loss of H⁺ and H2O from [Cr(C6H6O7)(H2O)4]⁺ to give [Cr(C6H5O7)(H2O)3] in water, ligand, in any protonation state: citrate by LC-ωPBE-D3(BJ)/SMD//B3LYP-D4 with no outer waters and a literature proton hydration energy (remark: the same calculation in ωB97M-V/SMD missed its lab check; the method's mean absolute error on like measurements is 4.1 log units) → dissociation constant (pKa, 25 °C) -4.9
Si, complex of a substitutional In impurity and a substitutional In impurity, net spin 0 μB at charge 0 and 1 μB at charge -1 by r²SCAN (remark: such values missed their lab check) → structural relaxation energy of the q = 0 state from the atomic positions of the q = -1 state 0.13 eV, Huang–Rhys factor for lattice relaxation after the charge-state change -1 → 0, evaluated in charge state 0 7.4, ħω_eff, charge state q = 0, along the 0/-1 configuration coordinate 18 meV, structural relaxation energy of the q = -1 state from the atomic positions of the q = 0 state 0.15 eV, Huang–Rhys factor for lattice relaxation after the charge-state change 0 → -1, evaluated in charge state -1 7.3, ħω_eff, charge state q = -1, along the 0/-1 configuration coordinate 21 meV
amorphous In2O3 (a-In2O3), O atom (bonded to 4 In; 2.73 Å from the defect) at an O vacancy holding one H (charge -1; as H on metal; the missing O was bonded to 3 In; nearest metals In at 1.7 Å, In at 1.9 Å, In at 2.2 Å, In at 3.3 Å and In at 3.7 Å) by r²SCAN (remark: not checked against measurements; a learned potential made the glass; the structure isn't a minimum in HSE06; it may ionize in a larger cell; metals trap two of the electrons, and in HSE06 such forms are almost never as stable as charge +1; without the cell's charged background, about 0.2 eV higher per unit of positive charge; with the core hole its sign may differ) → initial-state oxygen 1s core-electron binding energy minus its mean value in the film without defects -0.05 eV, initial-state contribution to the O 1s binding energy shift, referenced to the same atom with no defect present 0.03 eV
third transition state in the aqueous cleavage of the Si-O bond of Si(OH)3-OAl(OH)2(H2O) (a cluster model of a silicate of Al) by acid hydrolysis with H3O⁺, 3 further explicit waters, etchant at 1 mol/L, associative path; at this point: Si-O breaks by B3LYP-D4/C-PCM → magnitude of the unstable-mode frequency 69 1/cm
interstitial N near the interface of Si4O5N2 on Si(001), 1.5 Å into the Si from interface 2, bonded to 3 Si at charge +1, bonded to 2 Si at charge -1 by HISS (remark: one site in one model; shallow levels aren't counted; includes a wider rearrangement of the stack; its rebonding leaves an atom further out short of a bond; the defect moves or rebonds away from this site) → stable charge state at the Si VBM 1 e, thermodynamically stable charge state for EF at the Si CBM -1 e
amorphous Ga-Zn-O with Ga:Zn = 2:1, Zn atom (with a share of the trapped electrons; neighbours O at 1.97, 2.09 and 2.22 Å; nearest metal Zn at 2.39 Å; 3.76 Å from the defect) at interstitial H (charge -1; as a hydroxyl; nearest metals Ga at 2.4 Å, Zn at 2.5 Å, Zn at 3.1 Å, Ga at 3.1 Å and Zn at 3.2 Å) by r²SCAN (remark: a learned potential made the glass; it may ionize in a larger cell; metals trap two of the electrons) → number of s electrons gained within the atom's sphere on introducing the defect 0.15
Ga on Ta's site in amorphous Ta50Si20N30, mean over sites by r²SCAN (remark: not checked against measurements; a learned potential made the glass; some hops end in hardly any well; only 2 sites gave a value; sites were chosen for an easy hop of the host's atom) → jump barrier into an adjacent tantalum vacancy 0.81 eV, vacancy-assisted diffusion activation energy measured from the Ta self-diffusion value (difference of migration barriers, less the binding to the vacancy) -1.39 eV
cubic Mo3Al [Pm-3n], freestanding 1.18 nm thick membrane with (100) surface orientation, made, 9 atomic layers, both faces Al/Mo-terminated, 300 K, current along the less conductive in-plane <100> axis by RPBE on rescaled r²SCAN geometries (remark: not checked against measurements) → ballistic conductance divided by width (Gb/W) 8.67 G₀/nm, Sharvin conductance per unit cross section GSh/A 0.567 ×10¹⁵ S/m², ballistic conductance per unit area normalised by its bulk value 1.01, conductivity relative to bulk at the same constant relaxation time 0.714
HfZrO4 [Pc], complex of an Y-on-Zr substitution and a Ti-on-Hf substitution, polar orthorhombic phase, Hf and Zr in alternate (001) planes, charge 0, spin 1/2, about C1 symmetry, nucleus: Ti with 7 O at 1.93 to 2.29 Å, part of the defect, 2.03 Å from the atom with the most spin by PBEsol on HSE06 geometries (remark: not checked against measurements; a lower, rearranged state exists) → CQ(⁴⁷Ti) 34.2 MHz
outward diffusion of O at the Si-terminated NbSi2(10-12) surface, the most weakly bound atom of an adsorbed layer of 4.9 O atoms/nm² (5 per cell), with the others left on the surface, from its most stable site up to 2.15 Å deep to that on the surface by r²SCAN+rVV10 on rescaled rev-vdW-DF2 geometries (remark: not checked against measurements; a lower route may have been missed; the saddle leads to a state with another adatom moved; not the effective barrier, as the route passes a lower minimum that would trap the atom) → transition-state energy relative to the initial state, excluding zero-point energy 0.41 eV
dissociation of adsorbed CoCl2 into adsorbed CoCl and Cl on C2H5-precovered Al/Co-terminated CoAl(110) (5.5 C2H5/nm²), 0.91 nm² cell by optB88-vdW//rev-vdW-DF2 (remark: the same calculation in rev-vdW-DF2 missed its lab check on clean surfaces' barriers; the program warned about an electronic state; the layer rearranges into a higher form than its reference, and a lower one may exist; the saddle has no imaginary mode on a rigid slab; the search may have missed a lower arrangement of the layer) → reverse activation energy relative to the separately adsorbed products 1.12 eV
NbCl5(tetrahydrofuran) → NbCl5 + tetrahydrofuran, isolated molecules, thf: tetrahydrofuran by r²SCAN-D4//ωB97X-D3(BJ) (remark: not checked against measurements) → dissociation energy at 0 K 0.94 eV
reactant complex of the gas-phase abstraction Pt(CH3)3Cp + O → Pt(CH2)(CH3)2Cp + OH, triplet by ωB97X-D3(BJ) → entropy minus the summed entropies of the isolated reactants, all at 1 bar and 298 K -116.5 J/(mol K), additional inter-reactant Pt–O bond distance 2.79 Å, MBO of the extra Pt–O bond between the two reactants 0.17, Hirshfeld group charge Q of the atoms originating from the first reactant 0.08 e, net spin population on the first reactant fragment 0.25
cubic Y2O3 [Ia-3], complex of a Zr-on-Y substitution and a F-on-O substitution, charge -1, spin 1/2, on the Y site with 6 O at a mean 2.28 Å, about C1 symmetry, nucleus: Y with 5 O at 2.22 to 2.35 Å and 1 F at 2.31 Å, with the most spin by HSE (remark: hardly checked against measurements for such a metal; the orbital term is left out, and may be large; the isotropic part lacks core polarization) → A_iso(⁸⁹Y) -53.0 MHz, axial component b of the ⁸⁹Y hyperfine tensor (where A∥ = a + 2b) -2.93 MHz
hydroxylated monoclinic HfO2(-111), with 2.3 terminal OH and 2.3 bridging OH per nm², band of the skeletal bend at C bonded to C and three F (mixed with the symmetric C-F stretch of CF bonded to C and two F; skeletal bend at C bonded to C and two O; the highest in wavenumber of 4 such; one mode per cell) at the reacting site after the step OH* + CF3COOH → O2CCF3* + H2O, 1.3 nm² cell by r²SCAN+rVV10 (remark: not checked against measurements; the product may have lower forms) → IR intensity per cell with the field normal to the surface 33 km/mol
6-layer stack of BN in Ab Ca Ab Bc Ab Bc stacking, sites lettered from the bottom, anions in capitals by LDA (remark: not checked against measurements) → out-of-plane distance between the interfacial atomic planes of layers 1 and 2 from the bottom 3.224 Å, out-of-plane distance between the interfacial atomic planes of layers 2 and 3 from the bottom 3.229 Å, out-of-plane distance between the interfacial atomic planes of layers 3 and 4 from the bottom 3.232 Å, out-of-plane distance between the interfacial atomic planes of layers 4 and 5 from the bottom 3.228 Å, out-of-plane distance between the interfacial atomic planes of layers 5 and 6 from the bottom 3.224 Å
complex of GaF2I with SiH2FI formed when GaF3 and SiH2I2 exchange ligands in the gas phase, singlet by PW6B95-D3(BJ)//ωB97X-D3(BJ) (remark: not checked against measurements) → 298 K enthalpy referenced to the isolated reactants -159.8 kJ/mol
elementary step AlH3(N(CH3)3)* → AlH2(N(CH3)3)* + H* over the Al-terminated NiAl(100) slab by harmonic transition-state theory on r²SCAN+rVV10//rev-vdW-DF2 (remark: the same calculation in rev-vdW-DF2 missed its lab check on barriers) → base-10 logarithm of the forward reaction rate constant in s⁻¹ at 200 °C 7.5, base-10 logarithm of the forward reaction rate constant in s⁻¹ at 300 °C 8.5, base-10 logarithm of the forward reaction rate constant in s⁻¹ at 400 °C 9.3, log10 kb (s⁻¹ per site, unit coverages) at 300 °C 8.9, common logarithm of the reaction probability per molecule striking the surface from the gas at 300 °C 0.0
Mg diffusion along the Σ11 (113)[1-10] symmetric tilt grain boundary in fcc Rh by r²SCAN (remark: this method missed its lab check) → activation energy Q for diffusion parallel to [1-10], incl. any defect formation 2.42 eV, activation energy Q for diffusion parallel to [33-2], incl. any defect formation 3.24 eV, change in diffusion activation energy from bulk to boundary (direction of lowest activation energy) -1.18 eV, activation energy in the easiest direction minus the bulk value, plus the segregation energy -1.38 eV
SiHI2–H bond-breaking step SiH2I2* → SiHI2* + H* on Si-terminated t-MoSi2(112) with 1.8 C6H6 nm⁻² preadsorbed, 1.65 nm² cell by rev-vdW-DF2 (remark: this method missed its lab check on clean surfaces' barriers; an adsorbed state may be short-lived) → reverse activation energy relative to the separately adsorbed products 1.23 eV
ruthenium (10-10) surface, bare before adsorption, with 17.4 × 10¹⁴ S atoms/cm² adsorbed, reaction S(g) → S(surface), 0.92 nm² cell by r²SCAN+rVV10 (remark: this method missed its lab check; a rebuilt layer, which a real surface needn't reach; r2SCAN+rVV10's magnetism here may be an artefact) → ΔEr averaged over coverage from 0 to this value -4.49 eV
alpha-Al2O3 [R-3c], Fe interstitial, charge +3, 1 unpaired electron by PBEsol (partly with r²SCAN force constants) + T-matrix (remark: not checked against measurements; the defect's scattering is probably a little low; a charged defect's resonance can depend on the cell's size; leaves out scattering by the defect's spin or reorientation; sensitive to a small gap between the defect's levels) → lowest resonant phonon-scattering frequency, sharp or broad, from the scattering phase shifts 5.9 THz
cubic Sc2O3, Sc monovacancy, on the Sc site with 6 O neighbours at a mean 2.12 Å, net spin 1 μB at charge +2 and 0 μB at charge +1 by DD-r²SCAN (remark: the same atoms are lower as another defect; the spin is unsure; may be a broken-symmetry spin state; such barriers missed their lab check, and real ones can be far lower) → hole capture barrier Eb (classical, CCD, initial charge state q = +1) 0.00 eV, Marcus-theory energy barrier to hole capture, initial charge +1 0.00 eV
bare Al(111), ordered monolayer of the phosphonic acid C2H7O3P (R-PO(OH)2 → RPO3H* + ½ H2, R = ethyl), 4.15 molecules per nm², 2 per cell by rev-vdW-DF2 → average number of bonds anchoring the adsorbate to the surface 2 per molecule, average adsorbate–substrate bond length d(O–Al) 1.94 Å